{"formula": "cubic ordered Hg0.125Cd0.875Te", "sg": "F-43m, cubic", "case": "electron transport", "xc": "r2SCAN with spin–orbit coupling", "remark": "The undoped crystal's own electrons and holes change the coefficient by 10 μV/K or more up to 10¹⁸ per cm³ at 900 K, and the second set's often at heavier doping and lower temperature too. Those values hang on the gap, and on giving electrons and holes the same relaxation time. r2SCAN usually makes a gap too narrow. HSE06 gives these bands a gap of 1.00 eV", "thermopower at 900 K for a doping level of 1e+18 cm⁻³ [μV/K]": -302, "thermopower at 900 K for a doping level of 1e+19 cm⁻³ [μV/K]": -152}
{"formula": "triclinic CdCON2H4Cl2", "sg": "P-1, triclinic", "case": "hole-type charge carriers", "xc": "r2SCAN with spin–orbit coupling", "remark": "The holes are so heavy that they may hop rather than move in bands, which the calculation assumes", "thermopower at 900 K for a doping level of 1e+18 cm⁻³ [μV/K]": 827, "thermopower at 900 K for a doping level of 1e+19 cm⁻³ [μV/K]": 629, "thermopower at 900 K for a doping level of 1e+20 cm⁻³ [μV/K]": 430, "thermopower at 900 K for a doping level of 1e+21 cm⁻³ [μV/K]": 229}
{"formula": "orthorhombic Mo1 N1 Na3 O3", "sg": "Pmn2_1, orthorhombic", "case": "hole-type charge carriers", "xc": "HSE06 with spin–orbit coupling", "remark": "The holes are so heavy that they may hop rather than move in bands, which the calculation assumes", "thermopower at 900 K for a doping level of 1e+18 cm⁻³ [μV/K]": 899, "thermopower at 900 K for a doping level of 1e+19 cm⁻³ [μV/K]": 700, "thermopower at 900 K for a doping level of 1e+20 cm⁻³ [μV/K]": 502, "thermopower at 900 K for a doping level of 1e+21 cm⁻³ [μV/K]": 302}
{"formula": "LaCoC2", "sg": "Cc", "case": "electrons", "xc": "HSE06 with spin–orbit coupling", "thermopower at 900 K for a doping level of 1e+18 cm⁻³ [μV/K]": -46, "thermopower at 900 K for a doping level of 1e+19 cm⁻³ [μV/K]": -68, "thermopower at 900 K for a doping level of 1e+20 cm⁻³ [μV/K]": -197, "thermopower at 900 K for a doping level of 1e+21 cm⁻³ [μV/K]": -138}
{"formula": "orthorhombic O1 Sn1", "sg": "Pbcm, orthorhombic", "case": "hole-type charge carriers", "xc": "r2SCAN with spin–orbit coupling", "thermopower at 900 K for a doping level of 1e+18 cm⁻³ [μV/K]": 801, "thermopower at 900 K for a doping level of 1e+19 cm⁻³ [μV/K]": 602, "thermopower at 900 K for a doping level of 1e+20 cm⁻³ [μV/K]": 404, "thermopower at 900 K for a doping level of 1e+21 cm⁻³ [μV/K]": 208}
{"formula": "triclinic Li2C6H4O8S2·2H2O", "sg": "P-1, triclinic", "case": "electron transport", "xc": "HSE06 with spin–orbit coupling", "remark": "The electrons are so heavy that they may hop rather than move in bands, which the calculation assumes", "thermopower at 900 K for a doping level of 1e+18 cm⁻³ [μV/K]": -753, "thermopower at 900 K for a doping level of 1e+19 cm⁻³ [μV/K]": -555, "thermopower at 900 K for a doping level of 1e+20 cm⁻³ [μV/K]": -356, "thermopower at 900 K for a doping level of 1e+21 cm⁻³ [μV/K]": -149}
{"formula": "cubic Dy1 P1", "sg": "Fm-3m, cubic", "case": "hole-type charge carriers", "xc": "hybrid DFT (HSE06)", "thermopower at 900 K for a doping level of 1e+18 cm⁻³ [μV/K]": -13, "thermopower at 900 K for a doping level of 1e+19 cm⁻³ [μV/K]": -12, "thermopower at 900 K for a doping level of 1e+20 cm⁻³ [μV/K]": -7, "thermopower at 900 K for a doping level of 1e+21 cm⁻³ [μV/K]": 39}
{"formula": "rhombohedral F6 Mg1 Ti1", "sg": "R-3, rhombohedral", "case": "electron transport", "xc": "r2SCAN with spin–orbit coupling", "remark": "The electrons are so heavy that they may hop rather than move in bands, which the calculation assumes", "thermopower at 900 K for a doping level of 1e+18 cm⁻³ [μV/K]": -938, "thermopower at 900 K for a doping level of 1e+19 cm⁻³ [μV/K]": -739, "thermopower at 900 K for a doping level of 1e+20 cm⁻³ [μV/K]": -541, "thermopower at 900 K for a doping level of 1e+21 cm⁻³ [μV/K]": -341}
{"formula": "monoclinic K2C2O4·H2O", "sg": "C2/c, monoclinic", "case": "electron transport", "xc": "r2SCAN with spin–orbit coupling", "remark": "The electrons are so heavy that they may hop rather than move in bands, which the calculation assumes", "thermopower at 900 K for a doping level of 1e+18 cm⁻³ [μV/K]": -791, "thermopower at 900 K for a doping level of 1e+19 cm⁻³ [μV/K]": -592, "thermopower at 900 K for a doping level of 1e+20 cm⁻³ [μV/K]": -393, "thermopower at 900 K for a doping level of 1e+21 cm⁻³ [μV/K]": -190}
{"formula": "monoclinic Ba1 O4 W1", "sg": "P2_1/c, monoclinic", "case": "electron transport", "xc": "HSE06 with spin–orbit coupling", "remark": "The electrons are so heavy that they may hop rather than move in bands, which the calculation assumes", "thermopower at 900 K for a doping level of 1e+18 cm⁻³ [μV/K]": -754, "thermopower at 900 K for a doping level of 1e+19 cm⁻³ [μV/K]": -556, "thermopower at 900 K for a doping level of 1e+20 cm⁻³ [μV/K]": -357, "thermopower at 900 K for a doping level of 1e+21 cm⁻³ [μV/K]": -157}
{"formula": "monoclinic Be1 S2 Zn1", "sg": "Cm, monoclinic", "case": "electron transport", "xc": "HSE06 with spin–orbit coupling", "thermopower at 900 K for a doping level of 1e+18 cm⁻³ [μV/K]": -630, "thermopower at 900 K for a doping level of 1e+19 cm⁻³ [μV/K]": -433, "thermopower at 900 K for a doping level of 1e+20 cm⁻³ [μV/K]": -241, "thermopower at 900 K for a doping level of 1e+21 cm⁻³ [μV/K]": -86}
{"formula": "monazite-type BiPO4", "case": "hole-type charge carriers", "xc": "HSE06 with spin–orbit coupling", "thermopower at 900 K for a doping level of 1e+18 cm⁻³ [μV/K]": 821, "thermopower at 900 K for a doping level of 1e+19 cm⁻³ [μV/K]": 623, "thermopower at 900 K for a doping level of 1e+20 cm⁻³ [μV/K]": 425, "thermopower at 900 K for a doping level of 1e+21 cm⁻³ [μV/K]": 232}
{"formula": "monoclinic N3 O9 Y1", "sg": "P2_1/c, monoclinic", "case": "electron transport", "xc": "r2SCAN with spin–orbit coupling", "thermopower at 900 K for a doping level of 1e+18 cm⁻³ [μV/K]": -741, "thermopower at 900 K for a doping level of 1e+19 cm⁻³ [μV/K]": -543, "thermopower at 900 K for a doping level of 1e+20 cm⁻³ [μV/K]": -345, "thermopower at 900 K for a doping level of 1e+21 cm⁻³ [μV/K]": -150}
{"formula": "cubic C1 Lu3 Tl1", "sg": "Pm-3m, cubic", "case": "hole-type charge carriers", "xc": "r2SCAN with spin–orbit coupling", "remark": "The undoped crystal's own electrons and holes change the coefficient by 10 μV/K or more up to 10²⁰ per cm³ at 300 K, up to 10²⁰ at 600 K and up to 10²¹ at 900 K, and the second set's often at heavier doping and lower temperature too. Those values, of which some even have their sign reversed, hang on the overlap, and on giving electrons and holes the same relaxation time. r2SCAN can close a real gap. HSE06 gives these bands no gap", "thermopower at 900 K for a doping level of 1e+18 cm⁻³ [μV/K]": -36, "thermopower at 900 K for a doping level of 1e+19 cm⁻³ [μV/K]": -34, "thermopower at 900 K for a doping level of 1e+20 cm⁻³ [μV/K]": -8, "thermopower at 900 K for a doping level of 1e+21 cm⁻³ [μV/K]": 112}
{"formula": "LaTiO2N", "sg": "I212121", "case": "electrons", "xc": "HSE06 with spin–orbit coupling", "thermopower at 900 K for a doping level of 1e+18 cm⁻³ [μV/K]": -711, "thermopower at 900 K for a doping level of 1e+19 cm⁻³ [μV/K]": -513, "thermopower at 900 K for a doping level of 1e+20 cm⁻³ [μV/K]": -321, "thermopower at 900 K for a doping level of 1e+21 cm⁻³ [μV/K]": -157}
{"formula": "tetragonal Ba4 O1 P1 Sb1", "sg": "I4mm, tetragonal", "case": "electron transport", "xc": "HSE06 with spin–orbit coupling", "thermopower at 900 K for a doping level of 1e+18 cm⁻³ [μV/K]": -502, "thermopower at 900 K for a doping level of 1e+19 cm⁻³ [μV/K]": -309, "thermopower at 900 K for a doping level of 1e+20 cm⁻³ [μV/K]": -136}
{"formula": "triclinic O9 P2 Sr2 Te1", "sg": "P-1, triclinic", "case": "electron transport", "xc": "r2SCAN with spin–orbit coupling", "thermopower at 900 K for a doping level of 1e+18 cm⁻³ [μV/K]": -697, "thermopower at 900 K for a doping level of 1e+19 cm⁻³ [μV/K]": -499, "thermopower at 900 K for a doping level of 1e+20 cm⁻³ [μV/K]": -300, "thermopower at 900 K for a doping level of 1e+21 cm⁻³ [μV/K]": -100}
{"formula": "tetragonal Al1 Ga1 Mg1 Se4", "sg": "I-4, tetragonal", "case": "electron transport", "xc": "HSE06 with spin–orbit coupling", "thermopower at 900 K for a doping level of 1e+18 cm⁻³ [μV/K]": -472, "thermopower at 900 K for a doping level of 1e+19 cm⁻³ [μV/K]": -281, "thermopower at 900 K for a doping level of 1e+20 cm⁻³ [μV/K]": -143}
{"formula": "monoclinic Ba1 O3 Se1", "sg": "P2_1/m, monoclinic", "case": "hole-type charge carriers", "xc": "r2SCAN with spin–orbit coupling", "thermopower at 900 K for a doping level of 1e+18 cm⁻³ [μV/K]": 779, "thermopower at 900 K for a doping level of 1e+19 cm⁻³ [μV/K]": 580, "thermopower at 900 K for a doping level of 1e+20 cm⁻³ [μV/K]": 382, "thermopower at 900 K for a doping level of 1e+21 cm⁻³ [μV/K]": 189}
{"formula": "tetragonal Ba2 F2 Te1", "sg": "I4/mmm, tetragonal", "case": "hole-type charge carriers", "xc": "HSE06 with spin–orbit coupling", "thermopower at 900 K for a doping level of 1e+18 cm⁻³ [μV/K]": 737, "thermopower at 900 K for a doping level of 1e+19 cm⁻³ [μV/K]": 539, "thermopower at 900 K for a doping level of 1e+20 cm⁻³ [μV/K]": 345, "thermopower at 900 K for a doping level of 1e+21 cm⁻³ [μV/K]": 175}
{"formula": "orthorhombic Ag1 Ga1 Se1 Te1", "sg": "I2_12_12_1, orthorhombic", "case": "hole-type charge carriers", "xc": "r2SCAN with spin–orbit coupling", "remark": "The undoped crystal's own electrons and holes change the coefficient by 10 μV/K or more up to 10¹⁸ per cm³ at 900 K, and the second set's often at heavier doping and lower temperature too. Those values hang on the gap, and on giving electrons and holes the same relaxation time. r2SCAN usually makes a gap too narrow. HSE06 gives these bands a gap of 1.18 eV", "thermopower at 900 K for a doping level of 1e+18 cm⁻³ [μV/K]": 318, "thermopower at 900 K for a doping level of 1e+19 cm⁻³ [μV/K]": 454, "thermopower at 900 K for a doping level of 1e+20 cm⁻³ [μV/K]": 272, "thermopower at 900 K for a doping level of 1e+21 cm⁻³ [μV/K]": 121}
{"formula": "orthorhombic Ge1 O6 Ti2", "sg": "Ibam, orthorhombic", "case": "hole-type charge carriers", "xc": "HSE06 with spin–orbit coupling", "remark": "The holes are so heavy that they may hop rather than move in bands, which the calculation assumes", "thermopower at 900 K for a doping level of 1e+18 cm⁻³ [μV/K]": 848, "thermopower at 900 K for a doping level of 1e+19 cm⁻³ [μV/K]": 650, "thermopower at 900 K for a doping level of 1e+20 cm⁻³ [μV/K]": 452, "thermopower at 900 K for a doping level of 1e+21 cm⁻³ [μV/K]": 255}
{"formula": "cubic As4 Ge1 Se8", "sg": "F-43m, cubic", "case": "hole-type charge carriers", "xc": "HSE06 with spin–orbit coupling", "thermopower at 900 K for a doping level of 1e+18 cm⁻³ [μV/K]": 141, "thermopower at 900 K for a doping level of 1e+19 cm⁻³ [μV/K]": 506, "thermopower at 900 K for a doping level of 1e+20 cm⁻³ [μV/K]": 325, "thermopower at 900 K for a doping level of 1e+21 cm⁻³ [μV/K]": 140}
{"formula": "trigonal Bi1 In1 O6 W1", "sg": "P-31c, trigonal", "case": "electron transport", "xc": "r2SCAN with spin–orbit coupling", "thermopower at 900 K for a doping level of 1e+18 cm⁻³ [μV/K]": -675, "thermopower at 900 K for a doping level of 1e+19 cm⁻³ [μV/K]": -477, "thermopower at 900 K for a doping level of 1e+20 cm⁻³ [μV/K]": -282, "thermopower at 900 K for a doping level of 1e+21 cm⁻³ [μV/K]": -106}
{"formula": "Ag2PdCl4", "sg": "Cmce", "case": "holes", "xc": "r2SCAN with spin–orbit coupling", "remark": "The undoped crystal's own electrons and holes change the coefficient by 10 μV/K or more up to 10¹⁸ per cm³ at 900 K, and the second set's often at heavier doping and lower temperature too. Those values hang on the gap, and on giving electrons and holes the same relaxation time. r2SCAN usually makes a gap too narrow. HSE06 gives these bands a gap of 2.32 eV", "thermopower at 900 K for a doping level of 1e+18 cm⁻³ [μV/K]": 668, "thermopower at 900 K for a doping level of 1e+19 cm⁻³ [μV/K]": 558, "thermopower at 900 K for a doping level of 1e+20 cm⁻³ [μV/K]": 363, "thermopower at 900 K for a doping level of 1e+21 cm⁻³ [μV/K]": 173}
{"formula": "monoclinic Al2 Ge2 O7", "sg": "P2_1/c, monoclinic", "case": "hole-type charge carriers", "xc": "HSE06 with spin–orbit coupling", "thermopower at 900 K for a doping level of 1e+18 cm⁻³ [μV/K]": 856, "thermopower at 900 K for a doping level of 1e+19 cm⁻³ [μV/K]": 657, "thermopower at 900 K for a doping level of 1e+20 cm⁻³ [μV/K]": 459, "thermopower at 900 K for a doping level of 1e+21 cm⁻³ [μV/K]": 261}
{"formula": "tetragonal Au2 Ba4 O8 Sr1", "sg": "I4/mmm, tetragonal", "case": "electron transport", "xc": "r2SCAN with spin–orbit coupling", "thermopower at 900 K for a doping level of 1e+18 cm⁻³ [μV/K]": -640, "thermopower at 900 K for a doping level of 1e+19 cm⁻³ [μV/K]": -442, "thermopower at 900 K for a doping level of 1e+20 cm⁻³ [μV/K]": -251, "thermopower at 900 K for a doping level of 1e+21 cm⁻³ [μV/K]": -95}
{"formula": "Sn2Te5", "sg": "C2/m", "case": "electrons", "xc": "HSE06 with spin–orbit coupling", "thermopower at 900 K for a doping level of 1e+18 cm⁻³ [μV/K]": 30, "thermopower at 900 K for a doping level of 1e+19 cm⁻³ [μV/K]": -254, "thermopower at 900 K for a doping level of 1e+20 cm⁻³ [μV/K]": -219, "thermopower at 900 K for a doping level of 1e+21 cm⁻³ [μV/K]": -107}
{"formula": "monoclinic O22 Si4 Sr4 Ti5", "sg": "C2/m, monoclinic", "case": "hole-type charge carriers", "xc": "r2SCAN with spin–orbit coupling", "remark": "The holes are so heavy that they may hop rather than move in bands, which the calculation assumes", "thermopower at 900 K for a doping level of 1e+18 cm⁻³ [μV/K]": 768, "thermopower at 900 K for a doping level of 1e+19 cm⁻³ [μV/K]": 570, "thermopower at 900 K for a doping level of 1e+20 cm⁻³ [μV/K]": 371, "thermopower at 900 K for a doping level of 1e+21 cm⁻³ [μV/K]": 175}
{"formula": "AgSn2TeS3", "sg": "R-3m", "case": "electrons", "xc": "HSE06 with spin–orbit coupling", "thermopower at 900 K for a doping level of 1e+18 cm⁻³ [μV/K]": -115, "thermopower at 900 K for a doping level of 1e+19 cm⁻³ [μV/K]": -238, "thermopower at 900 K for a doping level of 1e+20 cm⁻³ [μV/K]": -266, "thermopower at 900 K for a doping level of 1e+21 cm⁻³ [μV/K]": -100}
{"formula": "BeO", "sg": "P42/mnm", "case": "holes", "xc": "r2SCAN with spin–orbit coupling", "thermopower at 900 K for a doping level of 1e+18 cm⁻³ [μV/K]": 798, "thermopower at 900 K for a doping level of 1e+19 cm⁻³ [μV/K]": 600, "thermopower at 900 K for a doping level of 1e+20 cm⁻³ [μV/K]": 403, "thermopower at 900 K for a doping level of 1e+21 cm⁻³ [μV/K]": 213}
{"formula": "perovskite CsCdF3", "case": "electron transport", "xc": "HSE06 with spin–orbit coupling", "thermopower at 900 K for a doping level of 1e+18 cm⁻³ [μV/K]": -525, "thermopower at 900 K for a doping level of 1e+19 cm⁻³ [μV/K]": -329, "thermopower at 900 K for a doping level of 1e+20 cm⁻³ [μV/K]": -148}